Simulation summary

Formula; Case; Theory; Remark; Result
vacuum-separated HfO₂ (110) slab containing 8 cation layers and constructed from the monoclinic structure (space group P21/c); NH₃ uptake: 1 per 38 Å² per face; LDA on r2SCAN+rVV10 geometries; "not checked against measurements; sensitive to the arrangement of H"; magnitude of the vacuum potential step across the slab 0.00 eV
a-InGaZnO₄ model prepared by cooling at 270 K/ps; "O atom (bonded to 1 In and 2 Ga; 2.78 Å from the defect) at an O vacancy (charge +2; the missing O was bonded to 1 In, 1 Ga and 1 Zn; nearest metals Ga at 1.7 Å, Zn at 2.4 Å, In at 2.9 Å, Zn at 3.1 Å and In at 3.6 Å)"; LAK on r2SCAN geometries; "such values missed their lab check; a learned potential made the glass; the structure isn't a minimum in HSE06"; ¹⁷O NMR quadrupolar coupling parameter C_Q 4.37 MHz
α-cristobalite SiO₂(101) with 4.9 Si-H per nm² and adsorbed AlCl₃; intact molecule, surface coverage 0.61 nm^-2; HSE06-D3//r2SCAN+rVV10; not checked against measurements; E_ads (vs. ½ Al₂Cl₆) -0.36 eV
surface reaction CCHCH(O)CHCHC* + O* ⟶ CCHCHC(O)CHC* + OH* on the Ru(101̄5) slab; -; harmonic transition-state theory on RPBE//rev-vdW-DF2; a much lower path may exist; "log₁₀(k_1/s⁻¹), forward step, per site with θ = 1 for each adsorbed reactant, T = 200 °C -7.3; log₁₀(k_1/s⁻¹), forward step, per site with θ = 1 for each adsorbed reactant, T = 300 °C -3.7; log₁₀(k_1/s⁻¹), forward step, per site with θ = 1 for each adsorbed reactant, T = 400 °C -1.1; log10 of the site-normalized backward rate constant in s⁻¹ at unit coverages, 300 °C -7.5"
Al at the fcc Cu Σ13(431)[1̄11] STGB; 1.02 solute atoms/nm²; RPBE; the same calculation in r2SCAN missed its lab check; solute segregation energy from its most stable site in bulk Cu to the most favourable segregation site (negative for exothermic segregation) -0.11 eV
Cl-covered Si(001)-2×1; "reaction Ge2H6(g) + Cl* → GeH3* + GeH3Cl(g) (exchange with a surface group; the two bonds swap partners) at a surface Ge atom next to Si, 2.36 nm² surface cell"; r2SCAN+rVV10; "not checked against measurements; includes a rearrangement after desorption"; energy of desorption of the gaseous product -0.08 eV
thermal atomic layer deposition of Mo on Mo(110) from MoOCl₃ and H₂O, with MoOCl₃ dosed first; doses: 10 Pa for 2 s then 100 Pa for 10 s, with 5 s purges; a mean-field microkinetic model on RPBE//rev-vdW-DF2 (worse than guessing on published processes); "this model missed its lab check; saturation is unsure, as dense layers rebuild the surface; no growth of Mo; that may be false, as this functional puts deposition too far uphill"; "net Mo gain per ALD cycle at a substrate temperature of 100 °C 0.00 atoms/nm²; net Mo gain per ALD cycle at a substrate temperature of 300 °C 0.00 atoms/nm²"
interstitial H near the interface of SiO2 on Si(111); 2.5 Å into the Si from interface 2, bonded to 2 Si at charge +1, bonded to 1 Si at charge -1; TASK; "one site in one model; the same calculation in HSE06 missed its lab check"; defect effective U parameter centered on charge state 0 0.03 eV
amorphous Al2O3 with 7.2 OH per nm²; "GaCl3 adsorbed on a full inhibitor layer of (dimethylamino)trimethylsilane (bound by SiMe3(NMe2) + H* → SiC3H9* + C2H7N; 2.7 per nm²), 1.11 nm² cell, gas at 10 Pa"; transition-state theory on r2SCAN+rVV10; "not checked against measurements; one patch of a glass that a learned potential made; the slab has a lower form; with estimated vibrations"; lg θ_eq for molecular adsorption at 250 °C, with no reactions considered -0.8
Si(100)-(2×1) with one H on each dimer atom and adsorbed NO; intact molecule, surface coverage 0.85 nm^-2; r2SCAN+rVV10; at best metastable, as a reacted form is lower in r2SCAN+rVV10; "shortest non-bonded adsorbate N to surface Si distance 3.11 angstrom; largest adsorption-induced change in N-O bond length 0.003 angstrom"
an isolated pair of neutral F and Pb atoms; lowest electronic state found, head-on collision, by centre-of-mass energy; scalar-relativistic Hartree-Fock; "not checked against measurements; lacks spin-orbit coupling, which matters here"; "classical turning point at 1 eV 1.614 angstrom; classical turning point at 3 eV 1.546 angstrom; classical turning point at 10 eV 1.409 angstrom; classical turning point at 30 eV 1.229 angstrom; classical turning point at 100 eV 0.983 angstrom"
Si(CH3)3(OC(CH3)(CHC(CH3)(O))) adsorbed on Ni(111); -; r2SCAN+rVV10//rev-vdW-DF2; the same calculation in rev-vdW-DF2 missed its lab check on binding energies; "ΔG of adsorption at 200 °C and a pressure of 10 Pa, harmonic adsorbate model -0.87 eV; ΔG of adsorption at 300 °C and a pressure of 10 Pa, harmonic adsorbate model -0.53 eV; ΔG of adsorption at 400 °C and a pressure of 10 Pa, harmonic adsorbate model -0.19 eV"